DFT results

We ran r2SCAN+rVV10 on the ligand transfer F* + Si(CH3)4 → CH3* + SiF(CH3)3, which hands CH3 to a top Si atom (originally bonded to 3 O and 1 F) on α-cristobalite SiO2(101) at a surface fluorine density of 4.9 nm⁻² (1.63 nm² supercell) and found that its Bader charge of the reacting F atom at the transition state is -0.88 e and its Bader charge of the reacting C atom at the transition state is -0.89 e.
We ran r2SCAN+rVV10 on the etch step *RhF2 + *F → RhF3(g) (the Rh is an adatom, and takes F from the terrace) on Rh(111) with a terrace F coverage of 9.1 nm⁻² (0.99 nm² supercell) (remark: r2SCAN+rVV10's magnetism here may be an artefact) and found that its Bader charge of the reacting F atom at the transition state is -0.59 e.
When the ligand transfer F* + Si(CH3)4 → CH3* + SiF(CH3)3, which hands CH3 to a top Ga atom (originally bonded to 5 F) on (01-12) GaF3 at the fivefold site (2.01 nm² supercell) is calculated with r2SCAN+rVV10, the Bader charge of the reacting F atom at the transition state is -0.79 e, the Bader charge of the reacting Si atom at the transition state is 2.86 e and the Bader charge of the reacting C atom at the transition state is -0.43 e.
We ran r2SCAN+rVV10 on the ligand transfer F* + HCOOH → HCOO* + HF, which hands HCOO to a top Zn atom (originally bonded to 4 F and 1 O) on fluorinated wurtzite ZnO (10-10) surface with an F coverage of 11.9 nm⁻² (1.34 nm² supercell) (remark: the surface is metastable, as it has a lower form) and found that its Bader charge of the reacting F atom at the transition state is -0.76 e and its Bader charge of the reacting H atom at the transition state is 0.68 e.
When the etch step *NbF3 + *F → NbF4(g) (the Nb is an adatom, and takes F from the terrace) on Nb(110) with a terrace F coverage of 3.3 nm⁻² (1.23 nm² supercell) is calculated with r2SCAN+rVV10, the Bader charge of the reacting F atom at the transition state is -0.80 e.
We ran r2SCAN+rVV10 on the etch step *MoO2F + *F → MoO2F2(g) (the Mo is an adatom, and takes F from the terrace) on Mo(110) with a terrace F coverage of 0.9 nm⁻² (1.12 nm² supercell) and found that its Bader charge of the reacting F atom at the transition state is -0.73 e.
We ran r2SCAN+rVV10 on the ligand transfer F* + Hhfac → hfac* + HF, which hands hfac to a top Hf atom (originally bonded to 6 F) on amorphous HfOF2 (1.39 nm² cell) (remark: one site of one small amorphous model) and found that its Bader charge of the reacting F atom at the transition state is -0.76 e and its Bader charge of the reacting H atom at the transition state is 0.70 e.
When the ligand transfer F* + AlCl3 → Cl* + AlFCl2, which hands Cl to a top Ga atom (originally bonded to 3 F and 2 O) on fluorinated β-Ga2O3(010), with 11.6 F per nm² (1.37 nm² cell) is calculated with r2SCAN+rVV10 (remark: the surface is metastable, as it has a lower form), the Bader charge of the reacting F atom at the transition state is -0.83 e, the Bader charge of the reacting Al atom at the transition state is 2.52 e and the Bader charge of the reacting Cl atom at the transition state is -0.64 e.
When the etch step *IrF4 + *F → IrF5(g) (the Ir is an adatom, and takes F from the terrace) on Ir(111) with 3.9 F per nm² on its terrace (1.02 nm² cell) is calculated with r2SCAN+rVV10, the Bader charge of the reacting F atom at the transition state is -0.58 e.
We ran r2SCAN+rVV10 on the etch step *W + *F → WF(g) (the W is an adatom, and takes F from the terrace) on W(110) with a terrace F coverage of 0.9 nm⁻² (1.13 nm² supercell) (remark: the saddle may be that of another motion) and found that its Bader charge of the reacting F atom at the transition state is -0.72 e.
When the reaction Mo(CO)6 → Mo(CO)5* + CO on (111)-oriented TiN terminated by a full monolayer of fluorine instead of the next plane of nitrogen (surface cell area 0.93 nm²) is calculated with r2SCAN+rVV10 (remark: the saddle may be that of another motion), the Bader charge of the reacting F atom at the transition state is -0.81 e, the Bader charge of the reacting Mo atom at the transition state is 1.39 e and the Bader charge of the reacting C atom at the transition state is 1.19 e.
When the ligand transfer F* + AlCl(CH3)2 → Cl* + AlF(CH3)2, which hands Cl to a top Al atom (originally bonded to 2 O and 2 F) on amorphous Al2O3 with 7.2 F per nm² (1.11 nm² cell) is calculated with r2SCAN+rVV10 (remark: one patch of a glass that a learned potential made; the surface is metastable, as it has a lower form), the Bader charge of the reacting F atom at the transition state is -0.93 e and the Bader charge of the reacting Cl atom at the transition state is -0.82 e.